Computed values

Compound & Symmetry & System & Method & H-Pt bond distance at the defect in the 64-site cell with one k-point [angstrom] \\
\hline
diamond cubic Si & Fd-3m & Pt on Si's site next to interstitial H, charge 0, Cs symmetry & RPBE at r2SCAN's lattice & 1.635 \\